Simulation summary

compound & symmetry & case & theory & remark & result \\
\hline
the reaction CH3NC* + O* → CH2NC* + OH* on Mo(110) & - & - & optB88-vdW//rev-vdW-DF2 & not checked against measurements & ΔE_rxn (species adsorbed separately) 1.19 eV \\
non-crystalline Al3O3N & - & one H2O molecule, lowest-energy interstitial site of one cell, centre 2.11 Å from the nearest pristine host atom, shortest contact with the host H···O 1.58 Å, static configuration & r2SCAN+rVV10 & a learned potential made the glass; for the intact gas, which may also react with the glass & guest harm. vib. freq. (highest, glass fixed) 3500 1/cm; 2nd highest harmonic frequency of the guest (host atoms fixed) 2870 1/cm; 3rd highest guest harmonic frequency in the frozen-host approximation 1650 1/cm; 4th highest harmonic normal-mode frequency of the gas species with the glass network fixed 950 1/cm; 5th highest harmonic normal-mode frequency of the gas species with the glass network fixed 770 1/cm; 6th highest harmonic normal-mode frequency of the gas species with the glass network fixed 650 1/cm \\
HCl-treated amorphous HfO2 (bare before treatment, 7.5 HCl/nm² adsorbed) & - & A = 1.20 nm² per surface cell & r2SCAN+rVV10 & a rebuilt layer, which a real surface needn't reach; one patch of a glass that a learned potential made & q_Hf from Bader analysis before modification, averaged over surface Hf that will bond to 1 added Cl 2.67 e; mean atoms-in-molecules (AIM) Bader charge after the modification for surface Hf having 1 added Cl in its coordination shell 2.69 e; d_bb(Hf–O), mean over intact back bonds, before modification, surface Hf bonded to 1 added Cl 2.138 Å; average backbond length to O after the modification for surface Hf bound to 1 of the added Cl (intact backbonds only) 2.143 Å \\
amorphous Al2O3 surface with an OH density of 7.2 nm⁻² & - & reaction MoCl5 → MoCl4* + Cl* at a full inhibitor layer of benzotriazole (bound by benzotriazole + OH* → C6H4N3* + H2O; 3.6 per nm²), slab cell with a surface area of 1.11 nm² & HSE06-D3(BJ)//r2SCAN+rVV10 & not checked against measurements; a structure isn't fully relaxed; one patch of a glass that a learned potential made; the slab has a lower form; the top may be a constrained point on the way into the layer & transition-state energy relative to the separated reactants 2.81 eV; change in transition-state energy due to the inhibitor (inhibited − uninhibited, most favorable site on each) 4.78 eV \\
OH-terminated α-cristobalite SiO2(101) with 4.9 single Si-OH groups per nm² & - & band of the bend of OH bonded to Si (mixed with the Si-O stretch of OH bonded to Si; the higher in wavenumber of 2 such; 4 modes per cell) at the reacting site after the step Hf-O-H* + HfCl4 → Hf-O-HfCl3* + HCl (earlier: HfCl4 binds at O-H and loses Cl as HCl, then H2O replaces the grafted group's Cl with OH, releasing HCl (three times)), A_cell = 1.6 nm² & PBEsol & not checked against measurements; the product may have lower forms & absolute IR intensity A per cell (E-field perpendicular to the surface) 160 km/mol \\
reaction NbCp(CO)4* → Nb(CO)4* + (Cp)* on Si-terminated NbSi2(10-12) & - & - & harmonic transition-state theory on RPBE//rev-vdW-DF2 & the barrier may be far too high, as the path may not begin at the reactant's lowest pose & log10 of the fraction of gas-phase collisions with the surface that lead to reaction at 300 °C -20.9 \\
gas-phase reaction GeCl2(OiPr)2 → GeCl2(OiPr) + OiPr & - & - & a collision-limit estimate on CCSD(T)//PBE0-D3(BJ) & not checked against measurements & log10(k∞,max/s⁻¹) at 200 °C -22.1; log10(k∞,max/s⁻¹) at 300 °C -14.6; log10(k∞,max/s⁻¹) at 400 °C -9.3 \\
HfBr4 on F- and NH-terminated β-Si3N4(0001) (6.0 and 6.0 per nm², respectively) & - & not dissociated, surface concentration 0.67E14 cm-2 & RPBE-D3//r2SCAN+rVV10 & not checked against measurements & ΔE_ads (negative means binding) -0.49 eV \\
layer of adsorbed SiF on silicon-terminated TiSi2 (111) with the C54 structure (Strukturbericht) & - & lateral cell area: 1.36 nm² & RPBE//rev-vdW-DF2 & not checked against measurements; the surface itself rearranges & coverage-dependent average formation energy per adsorbate, θ = 11.7 nm⁻², relative to HF, SiH4 and H2 in the gas phase -0.74 eV \\
Si & Fd-3m & interstitial S at the 30° Shockley partial, Burgers vector 1/6⟨112⟩, line along ⟨110⟩, glide plane (111), core structure: glide set, with its core atoms paired along the line, one defect per 15.4 Å of line & r2SCAN & - & shortest bond length of S at the dislocation core in the 0 charge state 2.13 Å; Löwdin charge on S at the dislocation core in charge state 0 -0.25 e; distance r from the core center, most stable site, charge state 0 1.9 Å; Voronoi excess volume, before segregation, of its most favourable core site at charge 0 4.7 % \\
antipolar Pbca-ZrO2 with 6.25% of the host cations replaced by gadolinium and 1.56% of the oxygen sites left vacant to compensate & - & lattice-matched to the polar phase's (001) plane under -2% biaxial strain, own minimum-energy orientation, cation disorder from a single Zr30Gd2O63 SQS & HSE06 on r2SCAN+rVV10 geometries & not checked against measurements; 4f levels left out & ΔE_HOMO relative to the polar Pca2_1 film, aligned at the anions -0.16 eV; conduction band minimum relative to that of the polar Pca21 film (aligned at the anions) -0.34 eV \\
scission of CH3C(C)CH2* into CH3C(C)CH* and H* on γ-TiAl(110) terminated by Al & - & - & rev-vdW-DF2 & this method missed its lab check & activation barrier relative to the adsorbed reactant 0.65 eV \\
Ni–Nb pair (neutral atoms, isolated) & - & lowest-energy electronic solution found, vs. two non-interacting atoms & scalar-relativistic MP2 & not checked against measurements & interaction energy ΔE_int at 0.7 Å 539.7 eV; interaction energy ΔE_int at 1.1 Å 61.10 eV; interaction energy ΔE_int at 1.2 Å 34.77 eV \\
reaction of adsorbed NH with adsorbed O to give adsorbed OH and adsorbed N on the (111) surface of NiSi terminated by both Ni and Si & - & - & harmonic transition-state theory on optB88-vdW//rev-vdW-DF2 & the same calculation in rev-vdW-DF2 missed its lab check on barriers; a much lower path may exist & log10 k_fwd (s⁻¹ per site, unit coverages) at 200 °C 0.7; log10 k_fwd (s⁻¹ per site, unit coverages) at 300 °C 2.9; log10 k_fwd (s⁻¹ per site, unit coverages) at 400 °C 4.4; log10 of the reverse rate constant in s⁻¹ at 300 °C, per site at unit coverages 7.8 \\
gaseous Au(PF3) & - & name: (trifluorophosphine)gold & B2GP-PLYP-D3(BJ)//ωB97X-D3(BJ) & not checked against measurements & IP_vert 7.51 eV; first adiabatic ionization energy 7.24 eV; E(neutral) − E(anion) with both at the neutral equilibrium geometry 1.06 eV; EA (adiabatic) 2.15 eV; anion vertical detachment energy 2.82 eV \\
solid SnF4 & I4/mmm & etch reaction SnF4(s) + 4 HCl(g) → SnCl4(g) + 4 HF(g) & HSE06-D3(BJ)//r2SCAN+rVV10 & only r2SCAN+rVV10 has a lab check's verdict & overall ΔE per removed atom -0.09 eV \\
excess W atom in non-crystalline WN & - & inserted into the largest voids, then relaxed, average over sites & r2SCAN & a learned potential made the glass & Bader partial charge of tungsten at rest, not at the saddle point 1.43 e; volume of the Bader basin of W at its resting site 13.5 Å³; magnetic moment of W at rest (not at a saddle point) 0.0 μ_B; nearest-neighbour distance from W at its equilibrium position 1.99 Å \\
a-In–Ga–Zn–O with cation ratio In:Ga:Zn = 4:2:3 & - & O atom (bonded to 2 In and 2 Zn at 1.96 to 2.22 Å), non-defective cell, melt-quench realization 2 & r2SCAN with semicore states & such values missed their lab check; a learned potential made the glass & C_Q(¹⁷O) -1.46 MHz \\
Se–Pd pair (neutral atoms, isolated) & - & CM-frame energies, classical scattering off the repulsive wall of the lowest electronic state found & scalar-relativistic r2SCAN & not checked against measurements & σ_MT(E = 100 eV) 4.43 Å²; σ_MT(E = 300 eV) 2.92 Å²; σ_MT(E = 1000 eV) 1.61 Å²; σ_MT(E = 3000 eV) 0.846 Å² \\
wurtzite AlN & P63mc, #186 & Al_i, q = 0, S = 1/2, approximate Cs symmetry & r2SCAN on HSE06 geometries & - & total net spin on aluminum atoms 0.64 electrons; total net spin on nitrogen atoms 0.36 electrons \\
LaIr3 & R-3m, #166 & r2SCAN-relaxed structure & LAK & - & Sharvin conductance per unit area through the (0001) plane 0.417 ×10¹⁵ S/m²; Sharvin conductance per unit area through the (10-10) plane 0.423 ×10¹⁵ S/m²; Sharvin conductance per unit area through the (11-20) plane 0.421 ×10¹⁵ S/m²; Sharvin conductance per unit area through the (10-11) plane 0.425 ×10¹⁵ S/m² \\
gaseous MnCp(CO)2(SMe2) & - & - & PBE0-D3(BJ) & - & dipole moment of the molecule, μ 3.50 D; HOMO energy, E_HOMO -5.74 eV; theoretical HOMO–LUMO gap 5.40 eV; E_ZPVE 476.1 kJ/mol; S⦵(298 K) 494 J/(mol K); harmonic vibrational frequency of the most intense IR band 2000 1/cm \\
Si32P4O74 model of phosphosilicate glass with one phosphorus atom per eight silicon atoms & - & one N2 molecule & transition-state theory on rev-vdW-DF2 on r2SCAN+rVV10 geometries & not checked against measurements; the glass is a bond-switching model; uncertain by an order of magnitude or more; a real film may be far more permeable & median log10 gas permeability over 5 cells (mol·m⁻¹·s⁻¹·Pa⁻¹, dilute limit, 25 °C) -32.7; median log10 gas permeability over 5 cells (mol·m⁻¹·s⁻¹·Pa⁻¹, dilute limit, 200 °C) -26.3; median log10 gas permeability over 5 cells (mol·m⁻¹·s⁻¹·Pa⁻¹, dilute limit, 400 °C) -22.9; median log10 gas permeability over 5 cells (mol·m⁻¹·s⁻¹·Pa⁻¹, dilute limit, 900 °C) -19.4 \\
the reaction Rh(Me-amd)* + O* → Rh(CH3NC(CH3)NCH2)* + OH* on Rh(111) & - & Me-amd: N,N'-dimethylacetamidinate & RPBE//rev-vdW-DF2 & this method puts whole depositions too far uphill & ΔE_rxn (species adsorbed separately) 0.25 eV \\